Q: What does HSE give for Fe substituting for Si (site 1 of 2) in B3Si [Imma] (1 in 8)?
A: The total magnetic moment per cell is 2 μ_B and the maximum local spin moment is 2.838 μ_B.